Within DFT-HSE06, an unsaturated bond on a Ga atom bonded to three N atoms, close to the interface of HfO₂ on GaN(0001) (0.7 Å into the GaN from interface 1, the Ga face, (0001), of GaN against HfO2, total charge 0, reaction: Ga• + HF → Ga-F + H) (remark: one path at one site in one model; the released atom ends up bonded, not free; not checked against measurements) is found to have an initial-state energy, EIS, with the lone neutral dangling bond and HF in the gas phase as the energy zero of 0.00 eV and an apparent reaction barrier measured from the isolated neutral dangling bond and gaseous HF of 0.77 eV. the Ge_2Si≡Ge• defect near the interface of SiO₂ on unstrained Si₀.₂₅Ge₀.₇₅(001) (0.5 Å into the Si0.25Ge0.75 from interface 2, total charge 0, reaction: Ge• + HF → Ge-F + H) was studied in DFT-HSE06 (remark: one path at one site in one model; not checked against measurements), where its initial-state energy, EIS, with the lone neutral dangling bond and HF in the gas phase as the energy zero equals -0.16 eV, its final-state energy on the reaction path, measured from the unreacted neutral dangling bond and isolated HF equals 1.35 eV and its reaction energy at infinite separation of reactants and products equals 1.30 eV.